We ran HSE06 on r2SCAN geometries on an O atom (bonded to 2 In, 1 Ga and 1 Zn at 1.89 to 2.26 Å) in amorphous InGaZnO4 with a low mass density of 5.53 g cm⁻³ (defect-free, melt-quenched sample 8) (remark: such values missed their lab check; a learned potential made the glass; the sign means little, as η is near 1) and found that its NQCC C_Q for ¹⁷O is 2.77 MHz.
When an O atom (bonded to 1 In and 3 Zn; 3.41 Å from the defect) at an O vacancy (charge 0; the missing O was bonded to 1 Ga and 2 Zn; nearest metals Ga at 1.6 Å, Zn at 1.7 Å, Zn at 1.7 Å, Zn at 3.0 Å and Zn at 3.2 Å) in amorphous multicomponent oxide with In, Ga and Zn cations in a mole ratio of 5:1:3 is calculated with LAK on r2SCAN geometries (remark: such values missed their lab check; a learned potential made the glass), the NQCC C_Q for ¹⁷O is -4.37 MHz.
We ran r²SCAN on an O atom (bonded to 1 In, 2 Ga and 1 Zn at 1.86 to 2.26 Å) in amorphous multicomponent oxide with In, Ga and Zn cations in a mole ratio of 1:3:2 (defect-free, melt-quenched sample 3) (remark: such values missed their lab check; a learned potential made the glass) and found that its NQCC C_Q for ¹⁷O is -2.63 MHz and its asymmetry parameter η of the electric field gradient tensor is 0.40.
We ran LAK on r2SCAN geometries on an O atom (bonded to 1 In, 1 Ga and 2 Zn; 3.37 Å from the defect) at an O vacancy holding two H (charge +2; as one H on metal and a hydroxyl; the missing O was bonded to 2 In and 2 Zn; nearest metals In at 2.0 Å, Zn at 2.5 Å, In at 2.8 Å, Zn at 3.1 Å and Zn at 3.5 Å) in amorphous In-Ga-Zn oxide (In:Ga:Zn = 1:1:2) (remark: such values missed their lab check; a learned potential made the glass) and found that its NQCC C_Q for ¹⁷O is 3.99 MHz.